First-principles data

Task: estimate the r²SCAN+rVV10 result for GeH4 adsorbed on bare Al(111) (coverage 0.91 per nm², intact).
Answer: work function change on adsorption -0.09 eV

Q: What does ωB97M-V/SMD//B3LYP-D4 give for the aqueous cleavage of the Si-O bond of SiF3-OSi(CH3)3 (a cluster model of a silylated oxide or low-k film) by F⁻ (3 further explicit waters, etchant at 1 mol/L, associative path) (remark: this method missed its lab check)?
A: The Gibbs energy barrier at 25 °C (largest rise from the reactants or any minimum reached first) is 47.4 kJ/mol and the log10 of the Eyring rate per bond in s⁻¹ (25 °C, 1 mol/L of etchant) is 4.5.